{"compound": "VPd3Cu2", "space_group": "P4/mmm", "method": "DFT-r2SCAN", "elastic constant (C11) [GPa]": 247, "elastic constant (C12) [GPa]": 104, "elastic constant (C13) [GPa]": 157, "elastic constant (C33) [GPa]": 200, "elastic constant (C44) [GPa]": 104, "elastic constant (C66) [GPa]": 50.8}
{"compound": "TaPd6Cu", "space_group": "P4/mmm", "method": "DFT-r2SCAN", "elastic constant (C11) [GPa]": 301, "elastic constant (C12) [GPa]": 114, "elastic constant (C13) [GPa]": 172, "elastic constant (C33) [GPa]": 260, "elastic constant (C44) [GPa]": 113, "elastic constant (C66) [GPa]": 33.6}